Calculated properties

crystal  case  method  remark  result
ErAs on AlN(0001)  -  r2SCAN with HSE06 band edges  this method failed its lab check; 4f levels left out  Schottky barrier to the conduction band 3.35 eV; Schottky barrier to the valence band 2.26 eV
Fm-3m CoSi2(111) on Pnma GeS(100)  -  r2SCAN+rVV10  -  closest atomic contact across the interface 2.38 angstrom; potential step due to the interface dipole 0.70 eV
beryllium occupying Ge or Si lattice sites at the interface of germanium on (111)-oriented silicon  1.95×10¹⁴ cm⁻²  r2SCAN  -  energy difference ΔE (substitutional site in the 2nd Ge atomic plane minus main interfacial site) 0.00 eV; energy difference ΔE for Ge-site substitution in bulk-like Ge, measured from the main interface site -0.19 eV
GaAs0.875Sb0.125/Ge interface, strained to GaAs (110)  -  HSE06 with spin–orbit coupling  this method failed a lab check: barrier for electrons  conduction band lineup (Ge measured from GaAs0.875Sb0.125) 0.004 eV
C49 ZrSi2(010) deposited on palmierite-type Ba3V2O8(01-12)  -  r2SCAN+rVV10  -  closest atomic contact across the interface 1.69 angstrom; potential step due to the interface dipole 2.37 eV
CaMg2/GaN(10-10) Schottky contact  -  r2SCAN with HSE06 band edges  this method failed its lab check  Schottky barrier to the conduction band 1.42 eV; Schottky barrier to the valence band 1.73 eV
a-Al2O3 with a crystalline HfTaN2 metal gate, with 4.5 O/nm² at the interface  -  r2SCAN  a learned potential made the glass  work function Φ of the detached electrode 5.564 eV
zircon-type HfSiO4(110) deposited on cubic TiN(100)  -  r2SCAN+rVV10  an idealized interface; this method failed its lab check  ion-relaxed inverse interfacial capacitance Ci⁻¹ 0.0 m²/F; added EOT (electronic + ionic response) 0.0 angstrom
Al0.875Ga0.125Sb/Al0.25Ga0.75Sb interface, strained to GaSb (001)  -  HSE06 with spin–orbit coupling  -  conduction band lineup (Al0.25Ga0.75Sb measured from Al0.875Ga0.125Sb) -0.237 eV; valence band lineup (Al0.875Ga0.125Sb measured from Al0.25Ga0.75Sb) -0.277 eV; computed Eg(Al0.875Ga0.125Sb) 1.394 eV; computed Eg(Al0.25Ga0.75Sb) 0.880 eV
PbHfO3/PbZrO3 on PbHfO3(001)  -  a dielectric-dependent hybrid with spin–orbit coupling  -  valence band lineup (PbHfO3 measured from PbZrO3) -0.021 eV; computed Eg(PbHfO3) 3.484 eV; computed Eg(PbZrO3) 3.623 eV
CoAl/GaN(000-1) Schottky contact  -  r2SCAN  -  interfacial energy 0.84 J m⁻²
Ba(110) in contact with TiSi(210)  -  r2SCAN+rVV10  -  interfacial distance 2.30 angstrom
LaPd3/AlP(001) Schottky contact  -  r2SCAN with HSE06 band edges  this method failed its lab check  Schottky barrier to the conduction band 0.70 eV; Schottky barrier to the valence band 1.56 eV
In0.8125Ga0.1875P/In0.5625Ga0.4375As0.875P0.125 interface, strained to InP (001)  -  HSE06 with spin–orbit coupling  -  conduction band lineup (In0.5625Ga0.4375As0.875P0.125 measured from In0.8125Ga0.1875P) -0.326 eV; valence band lineup (In0.8125Ga0.1875P measured from In0.5625Ga0.4375As0.875P0.125) -0.335 eV; computed Eg(In0.8125Ga0.1875P) 1.368 eV; computed Eg(In0.5625Ga0.4375As0.875P0.125) 0.707 eV
rhombohedral KLaO2(10-14) grown on trigonal La2O3(01-11)  -  r2SCAN+rVV10 with HSE06 band edges  -  valence band lineup (KLaO2 measured from La2O3) 0.14 eV; conduction band lineup (KLaO2 measured from La2O3) 0.00 eV
ZrRh3 on AlN(000-1)  -  r2SCAN with HSE06 band edges  this method failed its lab check  Schottky barrier to the conduction band 2.38 eV; Schottky barrier to the valence band 3.23 eV
cubic AgSbF6(110) grown on cubic InSb(110)  -  r2SCAN+rVV10 with HSE06 band edges  -  valence band lineup (AgSbF6 measured from InSb) -2.75 eV
cubic antiperovskite K3AuO(110) deposited on cubic La2Hf2O7(110)  -  r2SCAN+rVV10  -  ideal work of separation 0.92 J m⁻²; closest atomic contact across the interface 2.10 angstrom; potential step due to the interface dipole -1.37 eV
VPd2/AlGaN2(10-10) Schottky contact  -  r2SCAN with HSE06 band edges  this method failed its lab check  Schottky barrier to the conduction band 1.75 eV; Schottky barrier to the valence band 2.44 eV
Pd3P/4H-SiC(000-1) Schottky contact  -  r2SCAN  -  interfacial energy 1.11 J m⁻²
cubic CdTe(110) grown on rhombohedral KLaTe2(10-14)  -  r2SCAN+rVV10 with HSE06 band edges  -  valence band lineup (CdTe measured from KLaTe2) 0.31 eV; conduction band lineup (CdTe measured from KLaTe2) -0.36 eV
Ir(001) in contact with La2SiO5(−101)  -  r2SCAN+rVV10  -  interfacial distance 1.63 angstrom
Si0.3125Ge0.59375Sn0.09375/Ge interface, strained to Si0.5Ge0.5 (001)  -  HSE06 with spin–orbit coupling  -  conduction band lineup (Ge measured from Si0.3125Ge0.59375Sn0.09375) 0.167 eV; valence band lineup (Si0.3125Ge0.59375Sn0.09375 measured from Ge) -0.104 eV; computed Eg(Si0.3125Ge0.59375Sn0.09375) 0.618 eV; computed Eg(Ge) 0.681 eV
hexagonal BeO(10-10) grown on rhombohedral Ga2O3(10-11)  -  r2SCAN+rVV10 with HSE06 band edges  -  valence band lineup (BeO measured from Ga2O3) 0.33 eV; conduction band lineup (BeO measured from Ga2O3) 5.29 eV